Computed values

Nb at the Σ19 (116)[1-10] symmetric tilt grain boundary in bcc Mo, one solute atom per 0.61 nm²; r2SCAN meta-GGA (remark: only its sign was checked against measurements); change in Griffith work of interfacial separation per solute atom (Rice-Wang, negative if embrittling), solute kept at the site where cleavage finds it 0.35 eV; ΔW_sep (solute at its as-cleaved surface site) 0.09 J/m2
Ti at the Σ13 (431)[-111] STGB in fcc Cu, solute concentration at the boundary of 1 atom/0.98 nm²; r2SCAN meta-GGA (remark: only its sign was checked against measurements); change in Griffith work of interfacial separation per solute atom (Rice-Wang, negative if embrittling), solute kept at the site where cleavage finds it 0.73 eV; ΔW_sep (solute at its as-cleaved surface site) 0.12 J/m2
Mg at the [1-210](10-11) STGB in hcp Ru (tilt axis [1-210], boundary plane (10-11)), solute concentration at the boundary of 1 atom/0.66 nm²; RPBE (remark: only its sign in r2SCAN was checked against measurements); Δ(2γ_int) per solute atom in the Rice-Wang model, solute at its most stable site on either fracture surface (negative = embrittling) -1.35 eV